DFT (PBEsol) predicts that β′-AgZn (Pm-3m) (-2.25% biaxial strain in the (001) plane, other dimensions held) (remark: doubtful) has an energy relative to the unstrained structure of 15.36 meV atom⁻¹.
CHGNet 0.3.0 (machine-learned potential) predicts that MnFe4B2P (I4/mcm) (-4.5% biaxial strain in the (100) plane, other dimensions held) has an energy relative to the unstrained structure of 48.80 meV atom⁻¹ and a half-trace of the in-plane stress tensor (compression negative) of -20.45 GPa.
PBE+D3(BJ) gives 3R-MoS2 (+0.75% biaxial strain in the (0001) plane) an energy relative to the unstrained structure of 1.534 meV atom⁻¹ and a half-trace of the in-plane stress tensor (compression negative) of 2.071 GPa.
r²SCAN+rVV10+SOC predicts that Sc3InGa2N6 (P3m1) (-3.6% biaxial strain in the (0001) plane) has an energy relative to the unstrained structure of 48.73 meV atom⁻¹ and a half-trace of the in-plane stress tensor (compression negative) of -21.23 GPa.
CHGNet 0.3.0 (machine-learned potential) predicts that LiFeP2O7 (P21) (-3% biaxial strain in the (001) plane) has an energy relative to the unstrained structure of 5.742 meV atom⁻¹ and a half-trace of the in-plane stress tensor (compression negative) of -2.541 GPa.
PBE+D3(BJ) predicts that MoCrO5S (Pm) (-1% biaxial strain in the (001) plane) has an energy relative to the unstrained structure of 0.877 meV atom⁻¹ and a half-trace of the in-plane stress tensor (compression negative) of -0.816 GPa.
DFT (PBEsol) gives ordered SnS1.75Se0.25 (R3m) (+2.4% uniaxial strain along [11-20]) an energy relative to the unstrained structure of 2.518 meV atom⁻¹ and a uniaxial stress σ (positive in tension) of 1.441 GPa.
SevenNet-l3i5 (machine-learned potential) predicts that GaAlO3 (R3c) (+3% uniaxial strain along [0001], other dimensions held) has an energy relative to the unstrained structure of 9.577 meV atom⁻¹ and a uniaxial stress σ (positive in tension) of 10.77 GPa.